First-principles data

Within mBEEF, NiS₂ (space group Pnnm) is found to have a density of states within about 0.2 eV of the Fermi level of 0.786 states/eV per atom.

Zr2Cu3AgGe4 (space group C222) was studied in r²SCAN, where its density of states within about 0.2 eV of the Fermi level equals 0.324 states/eV per atom.